{"formula": "ordered ZrTa2MoSi0.5Ge1.5", "sg": "C2", "xc": "r2SCAN meta-GGA", "mean distance from Si to its 10 nearest neighbours [Å]": 2.643, "mean distance from Ge to its 10 nearest neighbours [Å]": 2.674}
{"formula": "Ti3SiGe5", "sg": "C2", "xc": "r2SCAN meta-GGA", "mean distance from Si to its 10 nearest neighbours [Å]": 2.742, "mean distance from Ge to its 10 nearest neighbours [Å]": 2.755}
{"formula": "ordered Ru2Si0.25Ge0.75", "sg": "Pm", "xc": "r2SCAN meta-GGA", "mean distance from Si to its 10 nearest neighbours [Å]": 2.604, "mean distance from Ge to its 10 nearest neighbours [Å]": 2.627}
{"formula": "Al3Mo4SiGe4", "sg": "Imm2", "xc": "r2SCAN meta-GGA", "mean distance from Si to its 10 nearest neighbours [Å]": 2.700}
{"formula": "Sn2MnV2Si4", "sg": "C2", "xc": "DFT (PBEsol)", "mean distance from Si to its 10 nearest neighbours [Å]": 2.676, "mean distance from Sn to its 10 nearest neighbours [Å]": 2.726}